Computed values

optPBE-vdW predicts that Zr$_{2}$PS$_{2}$ in C2/m has a density of states within about 0.4 eV of the Fermi level of 0.346 states/eV per atom. LDA (VWN) predicts that B2 NiMn in Pm-3m has a density of states within about 0.4 eV of the Fermi level of 0.840 states/eV per atom, a spin polarisation near the Fermi level of -40.21 % and a largest spin moment on one atom of 3.389 μB. BLYP gives Pt$_{4}$AgTiCu$_{4}$ in Pmmm a density of states within about 0.4 eV of the Fermi level of 0.516 states/eV per atom. r2SCAN+rVV10+SOC gives Ta$_{2}$NbRu$_{6}$Pt$_{3}$ in C2/m a density of states within about 0.4 eV of the Fermi level of 0.682 states/eV per atom. DFT-LDA predicts that Ti$_{4}$MoWAl$_{6}$ in C2/m has a density of states within about 0.4 eV of the Fermi level of 0.630 states/eV per atom. vdW-DF-cx predicts that In4Al3N2Sb5 in R3m has a density of states within about 0.4 eV of the Fermi level of 0.212 states/eV per atom. WC gives Ti$_{3}$GaN in P4/mbm a density of states within about 0.4 eV of the Fermi level of 0.823 states/eV per atom. DFT-LDA predicts that Au10SnGe in P-1 has a density of states within about 0.4 eV of the Fermi level of 0.326 states/eV per atom. DFT (PBEsol) gives inverse perovskite Sc$_{3}$AlC (remark: doubtful: the average over energy may be far from the value at the Fermi level itself, and can even change the other way) a density of states within about 0.4 eV of the Fermi level of 0.452 states/eV per atom. r2SCAN meta-GGA gives AuAg$_{2}$Sn in C2/m a density of states within about 0.4 eV of the Fermi level of 0.298 states/eV per atom. DFT-LDA gives Ti3Ni2In in P4/mmm a density of states within about 0.4 eV of the Fermi level of 1.159 states/eV per atom. DFT (PBEsol) predicts that CsCl-type ScPd has a density of states within about 0.4 eV of the Fermi level of 0.718 states/eV per atom. DFT-LDA predicts that IrRh$_{2}$Te$_{3}$S$_{6}$ in C2/m has a density of states within about 0.4 eV of the Fermi level of 0.322 states/eV per atom. HSEsol+SOC gives Mo$_{5}$Al in P2/m a density of states within about 0.4 eV of the Fermi level of 0.661 states/eV per atom. DFT (PBEsol) gives YLu$_{3}$Co$_{4}$C$_{4}$ in I$\bar{4}$2m a density of states within about 0.4 eV of the Fermi level of 0.653 states/eV per atom, a spin polarisation near the Fermi level of -19.78 %, a shear modulus (Hill average) of 68.80 GPa, a Young's modulus (Hill average) of 180.2 GPa, a highest zone-centre vibration of the computed cell of 905.5 cm⁻¹ and a largest spin moment on one atom of 0.334 μB. r2SCAN+SOC gives NbTi$_{5}$C$_{6}$ in P$\bar{3}$m1 (ε = +3% along [0001], all other strain components zero) a density of states within about 0.4 eV of the Fermi level of 0.210 states/eV per atom, an energy relative to the unstrained cell of 15.06 meV/atom and a uniaxial stress, positive in tension of 15.16 GPa.